We ran r2SCAN+rVV10 on zirconium hafnium titanium tantalum oxide glass (Hf/(Zr+Hf+Ti+Ta) = 0.25, Ti/(Zr+Hf+Ti+Ta) = 0.25, Ta/(Zr+Hf+Ti+Ta) = 0.06) (remark: a learned potential made the glass; this method failed its lab check; its conductivities tend to be low) and found that its Allen-Feldman thermal conductivity (600 K) is 1.10 W/(m K).
When Si–Sb–Te glass (15 at.% Si, 21 at.% Sb and 64 at.% Te) is calculated with r2SCAN+rVV10 (remark: a learned potential made the glass), the density is 5.18 g/cm³.
When B0.63N0.37:H glass (27 at.% H, 2.744 g/cc) is calculated with r2SCAN+rVV10 (remark: a learned potential made the glass; the glass is under strong stress), the Cahill-Pohl minimum thermal conductivity at 300 K is 2.0 W/(m K), the Cahill-Pohl minimum thermal conductivity at high temperature is 5.4 W/(m K), the longitudinal speed of sound is 14.0 km/s and the transverse speed of sound is 8.16 km/s.
We ran r2SCAN+rVV10 on amorphous Zn69W19Sn12 oxide (remark: a learned potential made the glass; this method failed its lab check; its conductivities tend to be low) and found that its Allen-Feldman thermal conductivity at 300 K is 0.685 W/(m K) and its thermal diffusivity at 300 K is 0.269 mm²/s.
We ran r2SCAN+rVV10 on aluminum magnesium silicon oxide glass (Mg/(Al+Mg+Si) = 0.23, Si/(Al+Mg+Si) = 0.09) (remark: a learned potential made the glass) and found that its density is 3.066 g/cm³, its Young's modulus is 136.535 GPa, its mean coordination of the cations is 4.502, its mean bond length is 1.841 Å and its formation energy is -3.149 eV/atom.
We ran r2SCAN with HSE06's shift on amorphous Zn41In32Si27 oxide (remark: a learned potential made the glass) and found that its refractive index at 633 nm is 1.861.
We ran r2SCAN+rVV10 on IGTO glass (Sn:Ga:In = 58:35:7) (remark: a learned potential made the glass; this method failed its lab check; its conductivities tend to be low) and found that its Allen-Feldman thermal conductivity (600 K) is 0.958 W/(m K).
We ran r²SCAN on silicon boron strontium oxide glass (B/(Si+B+Sr) = 0.12, Sr/(Si+B+Sr) = 0.07) (remark: a learned potential made the glass) and found that its static dielectric constant is 4.195.
When amorphous Si19Te81 is calculated with r2SCAN+rVV10 (remark: a learned potential made the glass; this method failed its lab check; its conductivities tend to be low), the Allen-Feldman thermal conductivity (600 K) is 0.115 W/(m K).
We ran r²SCAN on amorphous Ni50Ta50 (remark: a learned potential made the glass; some cells are partly ordered) and found that its harmonic heat capacity (100 K) is 0.138 J/(g K), its harmonic heat capacity (150 K) is 0.170 J/(g K), its harmonic heat capacity (200 K) is 0.185 J/(g K), its harmonic heat capacity (250 K) is 0.192 J/(g K), its harmonic heat capacity (300 K) is 0.197 J/(g K) and its harmonic heat capacity (400 K) is 0.202 J/(g K).
When SiLaZrON glass (19.8 at.% Si, 11.7 at.% La, 7.4 at.% Zr, 39.8 at.% O and 21.4 at.% N) is calculated with r2SCAN+rVV10 (remark: a learned potential made the glass), the harmonic heat capacity (100 K) is 0.180 J/(g K), the harmonic heat capacity (150 K) is 0.271 J/(g K), the harmonic heat capacity (200 K) is 0.344 J/(g K), the harmonic heat capacity (250 K) is 0.402 J/(g K), the harmonic heat capacity (300 K) is 0.449 J/(g K) and the harmonic heat capacity (400 K) is 0.514 J/(g K).
We ran r2SCAN+rVV10 on aluminum lutetium oxide glass (Al0.62Lu0.38O1.5) (remark: a learned potential made the glass; this method failed its lab check; its conductivities tend to be low) and found that its Allen-Feldman thermal conductivity (600 K) is 0.997 W/(m K).
When zirconium lanthanum oxide glass (La/(Zr+La) = 0.1) is calculated with r2SCAN+rVV10 (remark: a learned potential made the glass), the harmonic heat capacity (500 K) is 0.521 J/(g K) and the harmonic heat capacity (600 K) is 0.537 J/(g K).
We ran r2SCAN+rVV10 on Hf-Ti-O glass (cation ratio Hf:Ti = 76:24) (remark: a learned potential made the glass; this method failed its lab check; its conductivities tend to be low) and found that its Allen-Feldman thermal conductivity (100 K) is 0.396 W/(m K), its Allen-Feldman thermal conductivity (150 K) is 0.561 W/(m K), its Allen-Feldman thermal conductivity (200 K) is 0.690 W/(m K), its Allen-Feldman thermal conductivity (250 K) is 0.785 W/(m K), its Allen-Feldman thermal conductivity (400 K) is 0.943 W/(m K) and its Allen-Feldman thermal conductivity (500 K) is 0.993 W/(m K).
We ran r2SCAN+rVV10 on amorphous Ga24Sb18Se33Te25 (remark: a learned potential made the glass; this method failed its lab check; its conductivities tend to be low) and found that its Allen-Feldman thermal conductivity (600 K) is 0.161 W/(m K).
When zirconium hafnium tantalum oxide glass (Hf/(Zr+Hf+Ta) = 0.29, Ta/(Zr+Hf+Ta) = 0.28) is calculated with r²SCAN (remark: a learned potential made the glass), the static dielectric constant is 21.055.
When B–C–N glass (26 at.% B, 65 at.% C and 9 at.% N, 2.382 g/cc) is calculated with r2SCAN+rVV10 (remark: a learned potential made the glass; this method failed its lab check; its conductivities tend to be low), the Allen-Feldman thermal conductivity at 300 K is 1.86 W/(m K) and the thermal diffusivity at 300 K is 0.929 mm²/s.
We ran r2SCAN+rVV10 on Ge–Sb–Se glass (31 at.% Ge, 7 at.% Sb and 62 at.% Se) (remark: a learned potential made the glass; this method failed its lab check; its conductivities tend to be low) and found that its Allen-Feldman thermal conductivity at 300 K is 0.150 W/(m K) and its thermal diffusivity at 300 K is 0.115 mm²/s.
When amorphous Bi28Ti7Te65 oxide is calculated with r2SCAN+rVV10 (remark: a learned potential made the glass; this method failed its lab check; its conductivities tend to be low), the Allen-Feldman thermal conductivity (100 K) is 0.273 W/(m K), the Allen-Feldman thermal conductivity (150 K) is 0.351 W/(m K), the Allen-Feldman thermal conductivity (200 K) is 0.407 W/(m K), the Allen-Feldman thermal conductivity (250 K) is 0.447 W/(m K), the Allen-Feldman thermal conductivity (400 K) is 0.514 W/(m K) and the Allen-Feldman thermal conductivity (500 K) is 0.536 W/(m K).
When amorphous Hf50Si29La21 oxide is calculated with r2SCAN+rVV10 (remark: a learned potential made the glass), the electronic dielectric constant is 3.65 and the static dielectric constant is 15.8.
When amorphous Ge24As7Se40Te29 is calculated with r2SCAN+rVV10 (remark: a learned potential made the glass; this method failed its lab check; its conductivities tend to be low), the Allen-Feldman thermal conductivity at 300 K is 0.128 W/(m K) and the thermal diffusivity at 300 K is 0.104 mm²/s.
We ran r2SCAN+rVV10 on Si–As–Te glass (23 at.% Si, 26 at.% As and 51 at.% Te) (remark: a learned potential made the glass) and found that its mean Born charge (As) is 0.01 e, its mean Born charge (Si) is 1.75 e and its mean Born charge (Te) is -0.77 e.
We ran r2SCAN+rVV10 on SiBON glass (32.6 at.% Si, 9.7 at.% B, 13.3 at.% O and 44.4 at.% N) (remark: a learned potential made the glass) and found that its harmonic heat capacity (100 K) is 0.178 J/(g K), its harmonic heat capacity (150 K) is 0.331 J/(g K), its harmonic heat capacity (200 K) is 0.476 J/(g K), its harmonic heat capacity (250 K) is 0.605 J/(g K), its harmonic heat capacity (300 K) is 0.717 J/(g K) and its harmonic heat capacity (400 K) is 0.889 J/(g K).
When amorphous Si74Y26 oxynitride with 58% N is calculated with r2SCAN+rVV10 (remark: a learned potential made the glass; this method failed its lab check; its conductivities tend to be low), the Allen-Feldman thermal conductivity at 300 K is 0.896 W/(m K) and the thermal diffusivity at 300 K is 0.440 mm²/s.